First-principles data

| Compound | Space group | Case | Method | Lattice mismatch strain with Mg(0001) at the best simple match [%] | Minimum matching area on Mg(0001) within 2% lattice mismatch [Å²] |
|---|---|---|---|---|---|
| MAB phase Mn2AlB2 | Cmmm | substrate: Mg(0001) | r²SCAN+rVV10 | 7.3 | 105 |